Calculated properties

La-doped rocksalt Zn0.67Mg0.33O with La on 4.17% of cation sites and charge-compensating cation vacancies on 2.08%, stress-free, one quasi-random Zn29Mg16La2O48 cell by r2SCAN+rVV10 (remark: not checked against measurements) => a 4.291 Å
Al2O3-covered Al0.25Ga0.75N(0001), Ga atom (bonded to 1 H at 1.66 Å, 3 N at 1.97 to 2.04 Å and 1 O at 2.01 Å; bonded to the added H; 0.8 Å into the Al0.25Ga0.75N from the interface at the Ga face (0001) of Al0.25Ga0.75N) at interstitial H (charge -1; 0.3 Å into the amorphous Al2O3 from the interface at the Ga face (0001) of Al0.25Ga0.75N) in a stack by r2SCAN ΔSCF on HSE06 geometries (remark: atoms' shifts narrowly missed their lab check; one small model of the interface; the glass has partly ordered) => Ga 2p BE shift vs. the same atom without the defect -0.81 eV